DFT results

Calculations on interstitial F diffusion in hexagonal NbB2 (niobium diboride) [P6/mmm, no. 191] (slowest direction, parallel to [001]) with r²SCAN+rVV10 + harmonic transition-state theory on rescaled r²SCAN geometries and vibrations (remark: not checked against measurements; the real crystal is probably full of vacancies, unlike this ideal one; most of the impurity would be trapped at vacancies, so a measured diffusivity would be lower) yield a log10 of the diffusion coefficient in m²/s at 100 °C of -19.5, a log10 of the diffusion coefficient in m²/s at 400 °C of -13.3, a log10 of the diffusion coefficient in m²/s at 800 °C of -10.5, an Arrhenius activation energy Ea of diffusion at 400 °C of 1.02 eV and a log₁₀[D₀/(m² s⁻¹)] at 400 °C of -5.7.